DFT results

* IrCu (#164), (0001) surface plane: r2SCAN r2SCAN-calculated hydrogen adsorption energy ΔE_H -0.35 eV, CO adsorption energy (r2SCAN) -1.01 eV, E_ads(H) − E_ads(CO) (r²SCAN) 0.67 eV
* CoFeV₅N₇ (#156): r2SCAN (remark: the magnetic order is undecided) highest magnetic moment on any atom 2.71 μ_B, spontaneous magnetization 0.31 T, abs(P(E_F)) 9 %, min(E_non-FM) − E_FM 0.0 meV per magnetic atom
* strontium bromide (#164): r²SCAN+rVV10 modulus of rigidity 7 GPa, elastic modulus (E) 18 GPa
* KSr(NH)(NH₂) (#11): vdW-DF3-opt2 volumetric mass density 2.80 g/cc, decomposition energy (negative if stable) 52 meV atom⁻¹
* Li₇Sr₈Mg₂MnGa₈Al₁₄N₃₁ (#1): r2SCAN volumetric mass density 4.30 g/cc, decomposition energy (negative if stable) 50 meV atom⁻¹, E_coh 4.64 eV per atom
* Mg₃TeSe₂ (#9), (331̄) surface plane: r²SCAN+rVV10 surface energy per unit area 0.57 J m⁻²
* Y₂Ni₂I (#194): r2SCAN volumetric mass density 6.05 g/cc, decomposition energy (negative if stable) 12 meV atom⁻¹, E_coh 4.48 eV per atom, electronic DOS g(E_F) 0.82 per eV per atom
* LiCu5As2S8 (Pm): HSE06 theoretical direct gap E_g^dir 1.15 eV, theoretical band gap including spin-orbit coupling 1.14 eV
* Hf2TaW3 (P-3m1), (01-12) surface: r2SCAN workfunction 4.65 eV
* NbPdTe₅ (#62), neutral V_Nb center: r²SCAN+rVV10 net moment change per monovacancy (ΔM_vac) 0.00 μ_B
* LiMo₃O₂N₂ (#11), (001) surface plane: r2SCAN r2SCAN-calculated hydrogen adsorption energy ΔE_H -1.02 eV
* Sr5Hf2N6 (C2/m): r2SCAN theoretical energy band gap 1.67 eV